{"formula": "ReFeRhGe", "sg": "F-43m", "xc": "DFT-PBEsol", "electronic density of states near the Fermi level (within about 0.2 eV) [states/eV per atom]": 1.030, "Fermi velocity averaged over the Fermi surface [10⁵ m/s]": 2.695, "spin polarization around the Fermi energy [%]": 5.24, "highest spin magnetic moment among all atomic sites [μ_B]": 1.970}
{"formula": "HfPdHg2", "sg": "P4/mmm, No. 123", "xc": "MS-PBEl", "remark": "doubtful", "Fermi velocity averaged over the Fermi surface [10⁵ m/s]": 4.630}
{"formula": "TiPtNiHg", "sg": "I-4m2", "xc": "LAK", "remark": "doubtful: it includes the strain energy of another functional's geometry", "formation energy per atom [eV atom⁻¹]": -0.13}
{"formula": "Co3CuIn4", "sg": "P3m1, No. 156", "xc": "AM05+SOC", "magnetization M [Bohr magnetons per atom]": 0.59}